Computed values

Compound & System & Theory & Remark & Result \\
\hline
interstitial C near the SiO$_{2}$/4H-SiC interfaces on both polar faces (model 3) & d = 4.8 Å into a-SiO$_{2}$, interface 1 (4H-SiC Si face, (0001)), 1O+1Si bonded at charge +2, 1O+2Si bonded at charge -2 & DFT-HSE06 & one site in one model; its depth differs with its charge & net spin magnetic moment in charge state -2 0.00 Bohr magnetons; shortest bond length of the C atom, to O, charge state -2 1.378 Å; IAO-based partial atomic charge on C at total charge -2 -0.66 e; highest Hirshfeld atomic spin density, on C, q = -2 0.26 Bohr magnetons \\
substitutional N on an O site near the amorphous HfO$_{2}$/amorphous InGa$_{3}$Zn$_{2}$O$_{8}$ interface & mixed Hf/In coordination (2 Hf, 1 In), 0.1 Å inside a-InGa$_{3}$Zn$_{2}$O$_{8}$ from interface 1 & DFT-HSE06 & one site in one model & net spin magnetic moment in charge state +4 1 Bohr magnetons; shortest bond length of the N atom, to O, charge state +4 1.293 Å; IAO-based partial atomic charge on N at total charge +4 0.09 e; highest Hirshfeld atomic spin density, on N, q = +4 0.46 Bohr magnetons \\